Calculated properties

## Ba2SrHf2TiO9 (space group Cmmm, no. 65)
DFT (PBEsol) results
formation energy: -3.4 eV/atom